{"compound": "Pd3NiGa4", "space_group": "R3, #146", "system": "gold at the nickel position, 1 in every 4 substituted", "method": "mBEEF", "remark": "doubtful: it includes the strain energy of another functional's geometry", "substitution energy [eV]": -0.03}
{"compound": "D019 Ti3In", "system": "platinum at the indium position, 1 in every 6 substituted", "method": "DFT-LDA", "remark": "doubtful: it includes the strain energy of another functional's geometry", "substitution energy [eV]": -0.73}